First-principles data

Au<sub>2</sub>Al (space group Pnma, no. 62); r2SCAN meta-GGA; principal EFG component V<sub>zz</sub> at the Al site: -1.28 ×10²¹ V/m²; quadrupole asymmetry parameter for aluminum: 0.28; absolute value of eQV_zz/h at the aluminum nucleus: 4.55 MHz; highest-frequency Al NQR line: 1.34 MHz